{"compound": "clean amorphous InGaZnO₄", "system": "C atom (bonded to 3 H and Zn, and to Zn of the surface) of intact adsorbed ZnMe2, adsorbed at a surface density of 0.86 × 10¹⁴ per cm²", "method": "HSE06 ΔSCF on r2SCAN+rVV10 geometries", "remark": "its lab check passed, but had no case like this; one small patch, and a learned potential made the glass; at best metastable, as a reacted form is lower", "BE(C 1s) relative to E_vac of the surface prior to adsorption (single-line experimental calibration) [eV]": 290.33}
{"compound": "low quartz (silica)", "system": "H at an interstitial site paired with a Ga dopant on a Si site, total magnetic moment 1 μB for q = +1 and 0 μB for q = 0", "method": "r²SCAN", "remark": "one charge would lose its carrier to a band; depends on the cell's size; from an extrapolated curve; such barriers missed their lab check, and real ones can be far lower", "E_b (Marcus), hole capture, q = 0 [eV]": 0.20}
{"compound": "monoclinic HfO2", "space_group": "P21/c", "system": "interstitial Mo, net spin 0 μB at charge +6 and 1 μB at charge +5", "method": "HSE", "remark": "an unsure charge correction; the host also self-traps holes; such barriers missed their lab check, and real ones can be far lower", "height of the crossing point above the initial-state minimum in the configuration coordinate diagram, hole capture at q = +5 [eV]": 0.10, "E_b (Marcus), hole capture, q = +5 [eV]": 0.10}
{"compound": "CHCOH adsorbed on the Rh (111) facet", "method": "optB88-vdW//rev-vdW-DF2", "remark": "the same calculation in rev-vdW-DF2 missed its lab check", "binding energy to the surface (negative if bound) [eV]": -3.37, "formation energy E_f with respect to gaseous CH₄, H₂O and H₂ [eV]": 2.06}
{"compound": "initially bare Mo(110), after adsorbing 10.7 F per nm²", "system": "removal of one surface atom as Mo(g), 0.84 nm² cell", "method": "rev-vdW-DF2//r2SCAN+rVV10", "remark": "not checked against measurements; an upper bound", "minimum removal energy over the sites sampled, any ligands coming from the surface [eV]": 7.03}
{"compound": "ruthenium", "space_group": "P6₃/mmc", "system": "vacancy-mediated migration of W, Ru-site substitutional–vacancy pair, vacancy also on the Ru site", "method": "r²SCAN", "Bader atomic charge of tungsten in the transition-state configuration [e]": 0.91, "W magnetic moment at the saddle point [Bohr magnetons]": 0.0, "saddle-point relaxation volume [Å^3]": 0.7, "closest W-Ru contact in the saddle-point configuration [Å]": 2.65}
{"compound": "amorphous-phase In₂O₃", "system": "O atom (bonded to 3 In; 2.84 Å from the defect) at interstitial H (charge +1; as a hydroxyl; nearest metals In at 2.6 Å, In at 2.6 Å, In at 2.8 Å, In at 2.8 Å and In at 3.5 Å)", "method": "r²SCAN", "remark": "such values missed their lab check; a learned potential made the glass", "¹⁷O quadrupole coupling constant (C_Q) [MHz]": 4.03, "quadrupolar asymmetry": 0.32}
{"compound": "indium gallium oxide (amorphous, 1 In per 1 Ga)", "system": "O atom (bonded to 2 In and 1 Ga; 3.21 Å from the defect) at an O vacancy holding one H (charge +1; as H on metal; the missing O was bonded to 3 In; nearest metals In at 2.0 Å, In at 2.2 Å, In at 2.5 Å, Ga at 3.4 Å and In at 3.4 Å)", "method": "HSE06 on r2SCAN geometries", "remark": "such values missed their lab check; a learned potential made the glass", "¹⁷O quadrupole coupling constant (C_Q) [MHz]": 3.60}
{"compound": "diamond cubic Si", "space_group": "Fd-3m", "system": "Nb on Si's site, charge -1, spin 1, about Td symmetry, nucleus: Nb with 4 Si at 2.50 Å, part of the defect and with the most spin", "method": "DD-PBE0 on HSE06 geometries", "remark": "not checked against measurements", "C_Q(⁹³Nb) [MHz]": 0.00}
{"compound": "anatase TiO2", "system": "(112) film at -1% biaxial strain, space group C2/c, the ideal anatase cell's axes a ≤ b", "method": "r2SCAN+rVV10", "remark": "not checked against measurements", "lattice parameter a [Å]": 3.769, "b-axis length [Å]": 3.769, "unit-cell dimension c [Å]": 9.478, "V/f.u. [Å^3]": 33.66, "largest cell-angle deviation Δθ_max from 90° [degrees]": 1.0}
{"compound": "4H-SiC (P63mc) with P on 1.56% of the Si sites (7.6×10²⁰ cm⁻³)", "system": "periodic array of neutral dopants, site beside 4 C (quasi-cubic), at the undoped r2SCAN lattice, site symmetry 3m, no spin-orbit coupling", "method": "HSE06 on r2SCAN geometries", "remark": "this method missed its lab check; another form is close in energy, and other methods may prefer it", "calculated doping-induced change in the separation of the host-like conduction and valence band edges [eV]": -0.034}